Computed values

- aluminum nitride, sheet: MACE-MPA-0 (machine-learned potential) frequency of the lowest Γ-point optical mode (negative values denote imaginary frequencies) 333.5 cm^-1
- InAl2Sb2As in Imm2: DFT (PBEsol) frequency of the lowest Γ-point optical mode (negative values denote imaginary frequencies) 55.44 cm^-1
- NaLuVO4 in I4mm: PET-OMat-S (machine-learned potential) frequency of the lowest Γ-point optical mode (negative values denote imaginary frequencies) -114.2 cm^-1
- calcium fluoride in Fm-3m, +6.75% shear strain between [001] and [110]: DFT (PBEsol) frequency of the lowest Γ-point optical mode (negative values denote imaginary frequencies) 218.0 cm^-1, mean clamped-ion dielectric constant 2.317, directionally averaged long-wavelength refractive index 1.522 [measured: unstrained CaF2 (fluorite, Fm-3m): electronic permittivity = 2.06 (at optical frequencies), refractive index = 1.44 (mean visible light, rounded)]